We ran r²SCAN+rVV10 on the etch step *Ir + *OH + HBr(g) → *Ir-Br + H2O(g) (HBr turning OH into H2O; once the site has reacted with 1 HBr) on clean (110) surface of IrO2 (1.20 nm² surface cell) (remark: not checked against measurements; no saddle was found) and found that its Ea from the initial state of the path is 0.00 eV.
We ran PBEsol on HSE06 geometries on Al on Ga's site next to Mg on Ga's site in wurtzite GaN (space group P63mc) (charge 0, spin 1/2, about C1 symmetry, nucleus: Al with 4 N at 1.85 to 1.91 Å, part of the defect, 3.8 Å from the atom with the most spin) (remark: may not be the lowest state of this charge; not fully relaxed; the cell is far too small for this state; not a gapped ground state in this method) and found that its aluminum-27 nuclear quadrupole coupling eQV_zz/h is -3.63 MHz and its Voronoi spin population of the atom is 0.001 electrons.